tetragonal CuBe2GaS4 in No. 82, temperature: 300
functional: Boltzmann equation in the hybrid HSE06
direction-averaged lattice thermal conductivity κ_lat at 300 K from the HSE06 phonon BTE: 15.44 W/(m·K)
lattice contribution to the thermal conductivity at 300 K, minimized over direction (Boltzmann equation, HSE06 hybrid functional): 15.12 W/(m·K)
ratio of κL along the most conductive direction to that along the least conductive at 300 K (Boltzmann transport, HSE06): 1.03
phonon ⟨Γ/ω⟩ at 300 K (HSE06, BTE): 0.93 %
fractional contribution of the wave-like channel to κph at T = 300 K (BTE, HSE06 force constants): 0.61 %

monoclinic Bi2TeO6 in No. 14
functional: r²SCANh
ε∞: 5.14
lowest optical phonon frequency ω_opt(Γ): 27 cm-1
maximum zone-center phonon frequency with LO-TO splitting: 818 cm-1

monoclinic SbO(PO4) in No. 15
functional: r2SCAN
ε∞: 3.06

orthorhombic lithium gallate in No. 33, gap: G0W0, wavelength: 589, thickness: 500
functional: r²SCAN with independent particles and G0W0's gap, at long wavelengths
index of refraction n(λ → ∞) at the independent-particle level: 1.67
IPA birefringence Δn(0) in the static limit: 0.010
lab value: refractive index 1.7791 (single crystal, at 500 nm, greatest principal value)

tetragonal Cr2TeO6 in No. 136
functional: r2SCAN
density: 5.81 g/cm³
signed distance to the hull of all other phases (positive above): -77 meV atom⁻¹
atomization energy per atom: 4.81 eV atom⁻¹

orthorhombic Y4CdS2 in No. 63
functional: r2SCAN
formation energy: -1.44 eV atom⁻¹

tetragonal magnesium phosphide in No. 137
functional: Boltzmann equation in r²SCAN+rVV10
lattice thermal conductivity anisotropy ratio κ_max/κ_min at 300 K (BTE, r2SCAN): 1.06
smallest principal value of the lattice thermal conductivity tensor at 300 K from the Boltzmann transport equation with r²SCAN: 4.81 W/(m·K)
mean relative phonon linewidth at 300 K (dispersion-corrected r2SCAN): 1.6 %
average κL at 300 K (BTE, r2SCAN): 4.99 W/(m·K)

monoclinic NaVO2(SeO4)·H2O in No. 14, (10-2) surface plane
functional: r2SCAN
γ_surf: 0.22 J/m²

tetragonal HgZn3Te4 in No. 121
functional: r²SCAN+rVV10
formation energy: -0.44 eV atom⁻¹

orthorhombic LiGaTeS in No. 33
functional: HSE06
calculated electronic band gap: 3.24 eV

tetragonal Mg2CdZn2Te5 in No. 119
functional: r²SCAN with the gap of HSE06, with independent particles
film extinction coefficient at 633 nm: 0.00
n_film(633 nm): 2.73

rhombohedral InGaO2 in No. 166
functional: r²SCANh
atomic volume: 12.5 Å^3/atom